Compound & Space group & Theory & Volume [Å³ per atom] \\
\hline
Zr5NiBi3 & P63/mcm & r2SCAN+rVV10 & 21.6 \\
B2 InLa & - & DFT (r2SCAN) & 31.0 \\